Computed values

an Al₂Pt₂Mg(011̄1) slab [P3̄m1] (slab: large) was studied in r2SCAN meta-GGA, where its adsorption energy of CO by r2SCAN equals -1.16 eV. a Sn₂Zn₉Ni₁₂Ge(001) slab [Cm] (slab: large) was studied in r2SCAN meta-GGA, where its adsorption energy of CO by r2SCAN equals -1.11 eV, its adsorption energy of HCOO by r2SCAN equals -1.11 eV and its adsorption energy of CO less that of HCOO by r2SCAN equals -0.01 eV. The (100) surface of Rh3Pt4As8P6 [P21/c] (slab: large) was studied in r2SCAN meta-GGA, where its adsorption energy of CO by r2SCAN equals -1.06 eV. The (113) surface of Mg2WPt9 [P4/mmm] was studied in r2SCAN meta-GGA, where its adsorption energy of CO by r2SCAN equals -2.25 eV. Within r2SCAN meta-GGA, a Sn₃Pd₂CoTe₃(001) slab [Pca2₁] (slab: large) is found to have an adsorption energy of CO by r2SCAN of -1.92 eV. The (011) surface of MoN [Pnma] (slab: large) was studied in r2SCAN meta-GGA, where its adsorption energy of CO by r2SCAN equals -1.25 eV. a D019 Ir₃Mo(0001) slab was studied in r2SCAN meta-GGA, where its adsorption energy of CO by r2SCAN equals -2.03 eV. The (001) surface of Mg3Pt17Ga4 [I4/mmm] (slab: large) was studied in r2SCAN meta-GGA, where its adsorption energy of CO by r2SCAN equals -0.38 eV. Within r2SCAN meta-GGA, Cd₅Pd₂ [Ibam] (slab: large) is found to have an adsorption energy of CO by r2SCAN of -1.11 eV. a Zn₄Ru₃Ni₉Ba₇KGeAs₁₅(001) slab [Pmm2] was studied in r2SCAN meta-GGA, where its adsorption energy of CO by r2SCAN equals -0.21 eV. a Sn₉Pd₆Zr₅(100) slab [P222₁] (slab: large) was studied in r2SCAN meta-GGA, where its adsorption energy of CO by r2SCAN equals -0.21 eV. AlAuCu₃ [P2₁3] (slab: large) was studied in r2SCAN meta-GGA (remark: −0.85 eV on another face), where its adsorption energy of CO by r2SCAN equals -1.19 eV. The (10-4) surface of V8O15 [P-1] was studied in r2SCAN meta-GGA, where its adsorption energy of CO by r2SCAN equals -1.08 eV. Within r2SCAN meta-GGA, a Nb₃F₇(010) slab [Cmce] (slab: large) is found to have an adsorption energy of CO by r2SCAN of -0.61 eV. Within r2SCAN meta-GGA, the (0001) surface of D019 WCo3 [P63/mmc] is found to have an adsorption energy of CO by r2SCAN of -2.04 eV. The (001) surface of Ca2Hf3ZrC4O2 [Pmma] (slab: large) was studied in r2SCAN meta-GGA, where its adsorption energy of CO by r2SCAN equals -0.28 eV. Within r2SCAN meta-GGA, a Chevrel-phase Mo₆ThS₈(112̄0) slab is found to have an adsorption energy of CO by r2SCAN of -1.30 eV. Within r2SCAN meta-GGA, an Al₁₁Ir₇Os₃(0001) slab [R3m] is found to have an adsorption energy of CO by r2SCAN of -2.48 eV. Within r2SCAN meta-GGA, a Zn₃Ni(101̄0) slab [P6₃/mmc] is found to have an adsorption energy of CO by r2SCAN of -1.08 eV. Within r2SCAN meta-GGA, AlGaNi₂Si [P3m1] (slab: large) (remark: −1.44 eV and −1.32 eV on other faces) is found to have an adsorption energy of CO by r2SCAN of -1.24 eV. Within r2SCAN meta-GGA, a Zn₄Ru₃Ni₉Ba₇CsGeAs₁₅(001) slab [Pmm2] (slab: large) is found to have an adsorption energy of CO by r2SCAN of -0.24 eV. Within r2SCAN meta-GGA, an In₅Ru₈Hf₅(110) slab [I4/m] is found to have an adsorption energy of CO by r2SCAN of -2.48 eV. Within r2SCAN meta-GGA, an InTa₂C(0001) slab [P6₃/mmc] (slab: large) is found to have an adsorption energy of CO by r2SCAN of -0.04 eV. an Ir₂CsSi₂(001) slab [I4/mmm] (slab: large) was studied in r2SCAN meta-GGA, where its adsorption energy of CO by r2SCAN equals -0.48 eV.